formula & space group & system & method & average voltage vs. Ca down to 0.05 V [V] & specific capacity Q for Ca at potentials ≥ 0.05 V [mAh/g] & ΔV/V (Ca half-cell, discharged to 0.05 V) [%] \\
\hline
Ca₄Ag₄Cd & #139 & metal: Ca, role: anode & r²SCAN & 0.09 & 330 & 64 \\